tungsten diselenide (WSe2), Ga_W in a sheet, 1 of 12 replaced
functional: GGA-PBEsol
E_vac − EF: 4.9 eV

(0 1 0)-oriented TaLi2SbN4 surface (space group C2/m), 6.1-Å-thick slab
functional: LDA
E_vac − EF: 5.5 eV